Calculated properties

Compound; Case; Theory; Remark; Valence band maximum below the vacuum level [eV]
BiInSe₃ (bismuth indium selenide); 2D sheet; r²SCAN; doubtful; 6.4
LiGaCl₄ (lithium gallium chloride); 2D sheet; HSE06; -; 8.8
ScSbSeTe₂; 2D sheet; PBE; doubtful; 5.7
HfZrSe₄ (hafnium zirconium selenide); 2D sheet, strained +2.4% along both in-plane axes; r²SCAN; -; 6.1
GeSb₂STe₃; 2D sheet, ΔL/L0 = +3% along the in-plane direction orthogonal to a shortest lattice vector, other dimensions clamped; PBE; doubtful; 5.1
As₂Te₃; 2D sheet; PBE; -; 4.4
WTe2; sheet; LDA; -; 4.9
MoWTe₄ (molybdenum tungsten telluride); 2D sheet; PBE; -; 4.8
MoCl₃ (molybdenum chloride); 2D sheet, strained +1.2% along both in-plane axes; PBEsol; -; 5.2
SnScSbTe₄; 2D sheet; HSE06; doubtful: the step to a band edge, which was taken from another method's bands, may not hold here; 4.3
Sn2S3Se; sheet, +1.5% uniaxial strain along a shortest lattice vector; LDA; -; 6.5
HfSe₂ (hafnium selenide); 2D sheet, strained +1.6% along both in-plane axes; HSE06@PBE; -; 6.0
Hg₂In₂O₅ (mercury indium oxide); 2D sheet; PBE; -; 7.4
WMoS₄ (tungsten molybdenum sulfide); 2D sheet; PBE+U; -; 5.9
NbSeSCl2; sheet, on the lattice of NbSeSBr2; PBE0@PBE; -; 5.9
GeBi₂SeTe₃; 2D sheet; PBE; doubtful; 5.9
CdPb₃O₄ (cadmium lead oxide); 2D sheet; PBEsol; doubtful; 4.6
GeI₂; 2D sheet; LDA; -; 6.0
BaGeO2; sheet; HSE06; -; 3.5
CdGeI₆; 2D sheet; PBE+rVV10L; -; 6.0
Mg2SnBr6; sheet; PBE; -; 6.4
SnS₂ (tin sulfide); 2D sheet, εxx = +4%, other strain components zero, x ∥ shortest lattice vector; PBE; -; 6.9
HfSn₂SSe₅; 2D sheet, uniaxial strain εxx = +0.5%, x ∥ shortest lattice vector; HSE06@PBE; doubtful; 6.5
W2TeSe3; sheet; optB88-vdW; doubtful; 5.3